- additional O atom in a-Mo2C, cell average, θ = 1/2 at the most stable site, in equilibrium with ideal-gas triplet O2: r²SCAN (remark: not checked against measurements; a most stable site has a host atom moved to another place, and a lower one may have been missed; a learned potential made the glass) decadic logarithm of the 25 °C gas pressure in bars -77.9, decadic logarithm of the 100 °C gas pressure in bars -60.3, decadic logarithm of the 400 °C gas pressure in bars -29.2
- gallium nitride (GaN), magnesium–phosphorus complex (Mg_Ga–P_N), charge 0, spin 1/2, about C3v symmetry, nucleus: Mg with 3 N at 1.99 Å and 1 P at 2.49 Å, part of the defect, 2.49 Å from the atom with the most spin: PBEsol on HSE06 geometries (remark: the isotropic part lacks core polarization) isotropic part of the ²⁵Mg hyperfine tensor 2.66 MHz, b(²⁵Mg) = (A∥ − a)/2 -1.30 MHz
- hafnium nitride (HfN) (space group Fm-3m, cubic), beryllium impurity atoms dissolved, element-rich limits at μ_i = μ_i(pure element) or where a vacancy formation energy reaches zero, other compounds neglected: r²SCAN (remark: this method missed its lab check) equilibrium activation energy for diffusion by the Hf vacancy mechanism, relative to its most stable site (Hf-rich limit) 4.94 eV, equilibrium E_a for N-vacancy-assisted diffusion from the ground-state site, Hf-rich 3.87 eV, equilibrium E_a for Hf-vacancy-assisted diffusion from the ground-state site, N-rich 3.20 eV, equilibrium activation energy for diffusion by the N vacancy mechanism, relative to its most stable site (N-rich limit) 5.68 eV
- homogeneous gas reaction in which MoF5 and SiH2Cl2 swap ligands to yield MoHF4 and SiHCl2F: PBE0-D3(BJ)//ωB97X-D3(BJ) (ωB97X-V for some structures) (remark: not checked against measurements) enthalpy of activation at 298 K (doublet pathway, from separated reactants) 32.4 kJ mol⁻¹
- a-In–Ga–Zn–O with cation ratio In:Ga:Zn = 2:1:2, Zn atom (bonded to 4 O at 1.93 to 2.03 Å) (the lower in coupling of 2 such), non-defective cell, melt-quench realization 6: LAK on r²SCAN geometries (remark: such values missed their lab check; a learned potential made the glass) QCC C_Q for Zn-67 -16.1 MHz
- clean Ti(0001), surface Ti atom (bonded to 2 H and 9 Ti; 0.1 Å above the adsorbate-free surface's top heavy atom) beside the adsorbed product of the step H2 → H* + H* (H2 dissociates at a bond to H), at a coverage of 0.84/nm²: RPBE ΔSCF on r²SCAN+rVV10 geometries (remark: its lab check passed, but had no case like this; the product may have lower forms) Ti 2p3/2 core-level binding energy (CLBE, Fermi-level reference, aligned to one measured peak) 453.85 eV, Ti 2p3/2 binding energy shift relative to the substrate peak 0.11 eV
- amorphous GaZnO_x (Ga/Zn = 1/5), O atom (bonded to 4 Zn; 2.88 Å from the defect) at an O vacancy holding two H (charge 0; as two H on metals; the missing O was bonded to 1 Ga and 3 Zn; nearest metals Ga at 1.8 Å, Zn at 2.0 Å, Zn at 2.7 Å, Zn at 2.8 Å and Zn at 3.1 Å): LAK on r²SCAN geometries (remark: such values missed their lab check; a learned potential made the glass) C_Q (e²qQ/h) of ¹⁷O -2.89 MHz
- titanium aluminide (TiAl) (space group P4/mmm, tetragonal), unsupported (111) film with a thickness of 1.16 nm, made, slab of 5 atomic layers, Miller indices based on the 4-atom cell: r²SCAN (remark: not checked against measurements; magnetic here, unlike the bulk, perhaps spuriously) excess energy with respect to bulk at 0 K 0.291 eV/atom, effective surface energy γ_eff at 0 K (excess energy per nominal area) 1.68 J m-2
- C diffusion along the Σ11 (113)[1-10] symmetric tilt grain boundary in bcc Mo: r²SCAN (remark: this method missed its lab check) activation energy for migration of interstitial C along [1-10] 1.90 eV, activation energy for migration of interstitial C along [33-2] 4.31 eV
- Al(CH3)3* → Al(CH3)2* + CH3* on the (110) face of CoAl, Al/Co-terminated, with 3.3 CH2CHCH2 nm⁻² preadsorbed, lateral cell area: 0.91 nm²: rev-vdW-DF2 (remark: this method missed its lab check on clean surfaces' barriers; only an estimate, as no saddle converged; DFT didn't follow the whole path) activation energy from the adsorbed reactant 0.51 eV, reverse barrier height, E_b,rev, from products at infinite separation on the surface 1.44 eV, E_a,app (from the gas-phase reactant) -0.43 eV
- MgSe4Zn3 (space group P-43m, cubic), tin at the zinc position, ordered phase of the alloy: DD-RSH-CAM minimum Sn–Se interatomic distance in charge state +2 2.54 Å, Sn dopant offset from the lattice site at q = +2 0.00 Å, minimum Sn–Se interatomic distance in charge state +1 2.68 Å, Sn dopant offset from the lattice site at q = +1 0.00 Å, minimum Sn–Se interatomic distance in charge state 0 2.81 Å, Sn dopant offset from the lattice site at q = 0 0.04 Å
- monoclinic HfO2 (space group P21/c), Os on Hf's site, charge +3, spin 1/2, about C1 symmetry, nucleus: O with 1 Os at 2.16 Å, 3 Hf at 2.19 to 2.29 Å and 1 O at 2.47 Å, 2.16 Å from the atom with the most spin: r²SCAN on HSE06 geometries ¹⁷O C_Q -4.84 MHz, spin density integrated over the atom's Voronoi cell 0.021 electrons
- SiO2(101) (α-cristobalite, single SiOH: 4.9 nm⁻²), C atom (in C3H9O4Si; bonded to 3 H and Si) of the adsorbed product of the step O-SiHMe(OEt)* + O3 → O-SiMe(OEt)(OOOH)* (earlier: SiHMe(OEt)2 binds at O-H and loses OEt as EtOH), at a coverage of 0.61/nm²: HSE06 ΔSCF on r²SCAN+rVV10 geometries (remark: its lab check passed, but had no case like this; the product may have lower forms) C 1s core-level binding energy (CLBE, from the surface's pre-adsorption vacuum level, aligned to one measured peak) 290.46 eV
- clean Cu(111), C atom (bonded to 3 H and N; one of 4 alike) of intact adsorbed Hf(NEtMe)4, at a coverage of 0.67/nm²: r²SCAN ΔSCF on r²SCAN+rVV10 geometries (remark: its lab check passed, but had no case like this) C 1s core-level binding energy (CLBE, Fermi-level reference, aligned to one measured peak) 285.32 eV
- a-In–Ga–Zn–O with cation ratio In:Ga:Zn = 1:4:1, O atom (bonded to 1 In, 1 Ga and 1 Zn; 3.39 Å from the defect) at an O vacancy (charge +2; the missing O was bonded to 3 Ga; nearest metals Ga at 1.7 Å, Ga at 2.3 Å, Ga at 2.3 Å, Ga at 3.4 Å and Ga at 3.6 Å): HSE06 on r²SCAN geometries (remark: such values missed their lab check; a learned potential made the glass) C_Q (e²qQ/h) of ¹⁷O 5.10 MHz
- zinc-blende GaAs (space group F-43m), B on Ga's site next to Zn on Ga's site, charge -1, Cs symmetry, local vibrational mode: the highest of 3: r²SCAN KE(defect B)/KE(mode) 0.94, modal KE fraction (As neighbour, 2.16 Å from defect B) 0.03, tilt of the defect B atom's oscillation direction away from ⟨110⟩ 14 deg
- BAs (F-43m) with Se on 6.25% of the As sites (2.3×10²¹ cm⁻³), periodic array of neutral dopants, at the undoped r2SCAN lattice: r²SCAN (remark: not checked against measurements) average relative change in lattice parameter for an unconstrained cell 0.096 %, Δa/a per unit doping concentration 0.42 Å^3, computed strain-only band gap change ΔE_g on doping 0.003 eV
- indium phosphide (InP) (space group F-43m, cubic), ordered alloy with Ga substituting for 1 of 8 In atoms, charge-neutral In7GaP8 cell with F-43m symmetry, under [111] uniaxial tensile stress, remaining stresses zero: RPBE (remark: not checked against measurements; earlier instabilities weren't tested) ideal strength in tension (first peak of the true stress vs. strain curve) 8.88 GPa, engineering strain at the peak of the tensile stress–strain curve 12.5 %, Δσ_ideal/σ_ideal(pure host) -4.5 %
- homogeneous gas reaction in which Ga(CH3)3 and SiF4 swap ligands to yield Ga(CH3)2F and SiF3CH3: PW6B95-D3(BJ)//ωB97X-D3(BJ) (remark: not checked against measurements) heat of reaction ΔH at 298 K -4.8 kJ mol⁻¹
- alpha-alumina, tin at the aluminum position, M_tot = 0 μ_B at q = +1, M_tot = 1 μ_B at q = 0: HSE06 (remark: one charge is never the lowest (negative U); from an extrapolated curve; such barriers missed their lab check, and real ones can be far lower) classical barrier to electron trapping by the defect in charge state +1, from configuration-coordinate curves 0.03 eV
- amorphous GaZnO_x (Ga/Zn = 5/1), O atom (bonded to 2 Ga and 1 Zn at 1.84 to 2.02 Å), non-defective cell, melt-quench realization 6: r²SCAN with semicore states (remark: such values missed their lab check; a learned potential made the glass) C_Q (e²qQ/h) of ¹⁷O 5.46 MHz
- N-doped HfS2 (P3̅m1), 2.08% N_S, 6.2×10²⁰ cm⁻³, bulk layered structure, periodically repeated neutral impurities, r2SCAN+rVV10 lattice of the pure host, spin-orbit coupling not included: HSE06 on r²SCAN+rVV10 geometries (remark: not checked against measurements) change in energy on doping of the lowest level arising from the conduction band edge splitting -0.002 eV, spectral weight of the lowest level of the split conduction band edge 67 %, E(2nd-lowest split CBM level, doped) − E_CBM(undoped) 0.282 eV, spectral weight of the first excited sublevel of the split conduction band minimum (CBM) 18 %, energy shift due to doping of the third-lowest-lying level of the split conduction band bottom 0.494 eV, spectral weight of the third-lowest level into which the conduction band edge splits 11 %
- bromellite (beryllium oxide), vacancy-mediated magnesium diffusion on the beryllium sublattice, path: the lowest for long-range travel within one plane, charge -2: r²SCAN (remark: not checked against measurements) barrier height for migration 1.72 eV
- amorphous InGaO_x (In/Ga = 2/1), O atom (neighbours Ga at 1.91 Å (which has 4 O), In at 2.12 Å (5 O), In at 2.21 Å (5 O), In at 2.31 Å (6 O); 2.32 Å from the defect) at an O vacancy (charge 0; the missing O was bonded to 4 In; nearest metals In at 1.7 Å, In at 1.9 Å, In at 2.3 Å, In at 2.4 Å and Ga at 3.5 Å), 1 eV broadening applied, energy calibrant: measured ZnO peak: r²SCAN with a full core hole (remark: not checked against measurements; a learned potential made the glass; it may ionize in a larger cell) O K-edge absorption intensity at the top of peak 1 of 2 (as a cross section) 0.98 Mb, peak absorption cross section at the oxygen K edge (2nd peak out of 2) 0.77 Mb
- product complex of the gas-phase silylation Ni(Me-amd)2 + SiH4 → Ni(Me-amd)(SiH3) + HMe-amd, singlet; HMe-amd: N,N'-dimethylacetamidine, Me-amd: N,N'-dimethylacetamidinate: r²SCAN-D4//ωB97X-D3(BJ) (remark: not checked against measurements) enthalpy change from the free reactants at 298 K -59.8 kJ mol⁻¹
- surface reaction CCCC(CF2)O* → CCCC(CF)O* + F* over θ-CuAl2(101) (Al/Cu termination): rev-vdW-DF2 (remark: not checked against measurements; the surface itself rearranges) reaction energy for separately adsorbed reactants and products -1.56 eV
- reactant complex of the gas-phase ligand exchange SnCl2 + SiH3N(CH3)2 → Sn(N(CH3)2)Cl + SiH3Cl, multiplicity = 1: ωB97M-V//ωB97X-D3(BJ) (remark: not checked against measurements) enthalpy change from the free reactants at 298 K -86.7 kJ mol⁻¹
- a-In–Ga–Zn–O with cation ratio In:Ga:Zn = 3:2:1, O atom (bonded to 2 In and 1 Ga; 2.79 Å from the defect) at an O vacancy holding two H (charge +2; as one H on metal and a hydroxyl; the missing O was bonded to 1 In, 1 Ga and 1 Zn; nearest metals Zn at 1.9 Å, Ga at 1.9 Å, In at 2.3 Å, Ga at 3.3 Å and In at 3.7 Å): r²SCAN (remark: such values missed their lab check; a learned potential made the glass) C_Q (e²qQ/h) of ¹⁷O 5.03 MHz, asymmetry parameter η of the electric field gradient tensor 0.45
- HCl adsorbed on the SiCl-precovered Si-terminated NbSi2(10-12) surface (3.9 SiCl/nm²), lateral cell area: 1.53 nm²: optB88-vdW//rev-vdW-DF2 (remark: the same calculation in rev-vdW-DF2 missed its lab check on clean surfaces) chemisorption or physisorption energy (negative if bound) -0.34 eV, coverage-induced change in adsorption energy from the clean surface (positive if weaker) -0.07 eV
- amorphous GaZnO_x (Ga/Zn = 2/1), O atom (bonded to 2 Ga and 1 Zn; 3.94 Å from the defect) at an O vacancy with one H 2.6 Å away (charge -1; as H on metal; the missing O was bonded to 3 Ga; the metals nearest to the vacant site are Ga at 1.4 Å, Ga at 1.6 Å, Ga at 2.2 Å, Ga at 3.4 Å and Zn at 3.4 Å): r²SCAN (remark: not checked against measurements; a learned potential made the glass; metals trap two of the electrons; without the cell's charged background, about 0.2 eV higher per unit of positive charge; with the core hole its sign may differ) initial-state chemical shift of the O 1s binding energy from its mean in the defect-free film -0.66 eV, defect-induced initial-state shift in the O 1s binding energy of the same atom -0.23 eV
- amorphous In-Ga-Zn oxide (In:Ga:Zn = 1:3:2), Ga atom (bonded to 4 O; 3.76 Å from the defect) at interstitial H (charge -1; as H on metal; nearest metals Ga at 1.8 Å, In at 1.9 Å, Ga at 3.1 Å, Ga at 3.3 Å and Ga at 3.3 Å): r²SCAN (remark: not checked against measurements; a learned potential made the glass; usually not the lowest form at this charge; includes a lasting rearrangement of the glass; without the cell's charged background, about 0.2 eV higher per unit of positive charge; with the core hole its sign may differ) initial-state chemical shift of the Ga 1s binding energy from its mean in the defect-free film -0.03 eV, defect-induced initial-state shift in the Ga 1s binding energy of the same atom -0.01 eV
- Pca2_1 ZrO2 (100) slab in vacuum (6 cation layers), spontaneous polarization along c, 1×2 cell, bare surfaces, co-doped with 1 Ta (on Zr) and 1 N (on O) per 51 Å², dopants in the subsurface (second) cation plane: r²SCAN+rVV10 (remark: not checked against measurements; the doped film is only metastable) layer-resolved mean bond-vector change on doping, cation layer 1 from the dopant side 0.10 Å, layer-resolved mean bond-vector change on doping, cation layer 2 from the dopant side 0.14 Å, layer-resolved mean bond-vector change on doping, cation layer 3 from the dopant side 0.05 Å, layer-resolved mean bond-vector change on doping, cation layer 4 from the dopant side 0.02 Å, layer-resolved mean bond-vector change on doping, cation layer 5 from the dopant side 0.01 Å, layer-resolved mean bond-vector change on doping, cation layer 6 from the dopant side 0.01 Å